Computed values

compound, symmetry, theory, Li–Se nearest-neighbor distance [Å], Bi–Se nearest-neighbor distance [Å], La–Se nearest-neighbor distance [Å]
Li2LaBiSe4, P2/m, r²SCAN+rVV10, 2.82, 2.94, 2.98